1. H/Si(100)-(2×1) (1 H per dimer atom, then H → Cl at 6.8 nm⁻²), recoil ejection of SiCl from the surface, COM kick to SiCl along the outward normal, 3 Si-Si bonds to slab, group's Si at depth 1.94 Å from topmost atom, A_cell = 1.18 nm², T = 0 K: r2SCAN (remark: Bader's method divides the host's own bonds unreliably) Bader charge on the kicked Si atom before the kick 0.68 e, mean Bader charge on the bonded Si neighbors before the kick 0.27 e